DFT (LDA) predicts that In5GaSe3S3 (P3m1) (remark: doubtful: it includes the strain energy of another functional's geometry) has an enthalpy of formation of -0.5 eV per atom.
DFT-r2SCAN gives Cd3Al2GaBi3Te3 (Cm) an enthalpy of formation of -0.3 eV per atom.
DFT-PBEsol gives La4Co2Zn3 (P2/m) an enthalpy of formation of -0.2 eV per atom.
optPBE-vdW gives D019 Fe3Ge (remark: doubtful: it includes the strain energy of another functional's geometry) an enthalpy of formation of 0.0 eV per atom.
DFT-PBEsol gives ordered Hg0.6Zn0.4Se0.4Te0.6 (Cm) an enthalpy of formation of -0.3 eV per atom.
MACE-MPA-0 (machine-learned potential) predicts that Cs2KHSe2O8 (C2/m) has an enthalpy of formation of -1.4 eV per atom.
SOGGA predicts that ScHf2Zr3N6 (C2/m) (remark: doubtful: it includes the strain energy of another functional's geometry) has an enthalpy of formation of -2.0 eV per atom.
PET-MAD-S 1.6 (machine-learned potential) gives LaY2Lu3N6 (C2/m) an enthalpy of formation of -2.0 eV per atom.